First-principles data

Formula, Symmetry, Theory, Hole mass within layers [m_e], Hole density of states mass [m_e], Effective density of valence states at 300 K [per cm³], Distance to the next valence band of its spin [eV], Distance to the valence top of the other spin [eV]
TlVBr4, C2/m, r2SCAN+U+rVV10, 1.9, 4.7, 2.5e+20, 0.36, 0.29
SnMn5O12, "C2/m, #12", r2SCAN+U+rVV10, 5.0, 9.7, 7.6e+20, 0.04, 0.19
C18H12F4MnN2O6, P-1, r2SCAN+rVV10, 20, 12, 1e+21, 0.18, 1.80
CrYCl6, "C2, #5", r2SCAN+U+rVV10, 5.6, 3.7, 1.8e+20, 0.11, 0.31
SnNiF4, "C2, #5", r2SCAN+U+rVV10, 1.1, 2.7, 1.1e+20, 1.03, 0.02
RhCrCl6, "C2, #5", r2SCAN+U+rVV10, 3.5, 2.5, 9.7e+19, 0.15, 0.05
CoMn5O12, C2/m, r2SCAN+U+rVV10, 3.7, 12, 1.1e+21, 0.00, 0.14
Re2FeO8, "C2/m, #12", r2SCAN+U+rVV10, 3.2, 11, 9.4e+20, 2.41, 1.65
CrGdI6, "C2, #5", r2SCAN+U+rVV10, 2.4, 1.5, 4.7e+19, 0.01, 0.11
Mn5Te4O12Cl2, "P21/c, #14", r2SCAN+U+rVV10, 8.0, 6.1, 3.8e+20, 0.00, 0.32
Mn5ZnCl12, "C2/m, #12", r2SCAN+U+rVV10, 1.9, 3.7, 1.8e+20, 0.00, 0.15
CrRbH2F6, "C2/c, #15", r2SCAN+U+rVV10, 12, 9.5, 7.4e+20, 0.01, 2.16
Ge2VBr6, "C2/m, #12", r2SCAN+U+rVV10, 1.4, 0.98, 2.4e+19, 0.40, 0.78
Mn2NiO6, "C2/m, #12", r2SCAN+U+rVV10, 3.1, 11, 8.8e+20, 0.00, 0.18
TiNaBr4, "P2/m, #10", r2SCAN+U+rVV10, 3.0, 8.8, 6.6e+20, 0.68, 0.69
UH2Br2, "C2/m, #12", r2SCAN+rVV10, 1.9, 3.7, 1.8e+20, 0.03, 1.45